Formula, Symmetry, Theory, Remark, E_form [eV atom⁻¹]
ZnIn2TiO6, R3, r²SCAN+D3(BJ), -, -2.2
FeRhSi2, P4/mmm, RPA@PBEsol, doubtful: it includes the strain energy of another functional's geometry, -0.3
Sn2SiGe5, Cm, DFT-r2SCAN, -, 0.0
chalcopyrite CuAlSe2, I-42d, r²SCAN+D3(BJ), doubtful: it includes the strain energy of another functional's geometry, -0.7
Ni2CuIn, P4/mmm, vdW-DF-cx, -, 0.0
CdPbSb2, I-42d, DFT-PBEsol, -, 0.1
MoTaAlC, P-6m2, SCAN+rVV10, doubtful: it includes the strain energy of another functional's geometry, -0.3
InGe2Te3, P-3m1, PET-MAD-S 1.6 (machine-learned potential), -, -0.1